Calculated properties

## aqueous cleavage of the Si-O bond of Si(OH)3-OGe(OH)3 (a cluster model of SiGe's oxide) by HF with H3PO4, 3 additional explicit water molecules, 1 M preassociated etchant, associative pathway
r²SCAN-D4/SMD//B3LYP-D4 results
remark: this method missed its lab check; the change with temperature is unreliable
log10 of the Eyring rate constant per bond (s⁻¹) at 80 °C and 1 M preassociated etchant: 4.6
log10 of the Eyring rate constant per bond (s⁻¹) at 160 °C and 1 M preassociated etchant: 3.7

## aqueous cleavage of the In-O bond of In(OH)2(H2O)-OSn(OH)3 (a cluster model of an oxide of In, Ga, Zn or Sn, such as IGZO or ITO) by HF with H3O⁺, 3 more waters included explicitly, 1 mol dm⁻³ etchant with its components already associated, metal first takes up the new ligand
PBE0-D3(BJ)/SMD//B3LYP-D4 results
remark: this method missed its lab check; the metal has fewer neighbors than in many solids, so may react far more easily than its film; the metal may hold too few waters; ωB97M-V's barriers on metals are below measured ones; forms with a further bridge, which can be much lower, were left out
log10 of the Eyring rate constant per bond (s⁻¹) at 25 °C and 1 M preassociated etchant: 4.0

## Si-H bond cleavage in SiH(GeH3)(OH)-H (SiGe cluster model) by aqueous HF2⁻, microsolvated by 3 extra waters, 1 mol/L etchant, associative route
ωB97M-V/C-PCM//B3LYP-D4 results
remark: this method missed its lab check; the change with temperature is unreliable
lg(k/s⁻¹) per bond from Eyring theory at 80 °C and c(etchant) = 1 mol/L: 3.2

## wet-etch step in which aqueous OH⁻ breaks the In-P bond of the InP cluster model In(OH)2(H2O)-PH2, 1 M etchant, +2 explicit H2O, hydrolytic cleavage
PBE0-D3(BJ)/SMD//B3LYP-D4 results
remark: this method missed its lab check; the change with temperature is unreliable; the metal has fewer neighbors than in many solids, so may react far more easily than its film; the metal may hold too few waters; ωB97M-V's barriers on metals are below measured ones
lg(k/s⁻¹) per bond from Eyring theory at 80 °C and c(etchant) = 1 mol/L: -3.9

## aqueous cleavage of the Si-O bond of SiF-O at a corner of the prism Si6O9, on the edge between its two triangles, whose other corners bear H (a cluster model of SiO2) by F⁻, microsolvated by 3 extra waters, 1 mol/L etchant, associative route
LC-ωPBE-D3(BJ)/SMD//B3LYP-D4 results
remark: this method missed its lab check; the change with temperature is unreliable
lg(k/s⁻¹) per bond from Eyring theory at 80 °C and c(etchant) = 1 mol/L: 2.8

## wet chemical oxidation of the Ge-Si bond in SiGe (cluster model Ge(SiH3)(OH)2-SiH3) by aqueous H2O2, additional explicit waters: none, etchant: 1 mol/L, oxidation mechanism: stepwise
DLPNO-CCSD(T)/CBS//B3LYP-D4 plus ωB97M-V/SMD solvation results
remark: this method missed its lab check; the change with temperature is unreliable; ωB97M-V's barriers for Ge and SiGe are far above those from measured etch rates
lg(k/s⁻¹) per bond from Eyring theory at 80 °C and c(etchant) = 1 mol/L: -6.3

## In-N bond cleavage of In(OH)F(H2O)-NHIn(OH)2(H2O) by aqueous H2O2 on a path conserving the O-O bond of H2O2, with In(OH)F(H2O)-NHIn(OH)2(H2O) a cluster model of InN, pathway with the entering group first bound to the metal, at 1 M etchant with 3 more explicit waters
ωB97M-V/C-PCM//B3LYP-D4 results
remark: this method missed its lab check; the change with temperature is unreliable; the metal has fewer neighbors than in many solids, so may react far more easily than its film; the metal may hold too few waters; ωB97M-V's barriers on metals are below measured ones; forms with a further bridge, which can be much lower, were left out
lg(k/s⁻¹) per bond from Eyring theory at 80 °C and c(etchant) = 1 mol/L: 2.1

## Si–Si bond of the Si cluster SiH2(SiH3)–SiH3 oxidized by aqueous H2O2 in the presence of H3O⁺, 3 additional explicit water molecules, 1 M preassociated etchant, single-step oxidation
DLPNO-CCSD(T)/CBS//B3LYP-D4 plus ωB97M-V/SMD solvation results
remark: this method missed its lab check; the change with temperature is unreliable; another saddle is lower in this method
log10 of the Eyring rate constant per bond (s⁻¹) at 80 °C and 1 M preassociated etchant: -8.1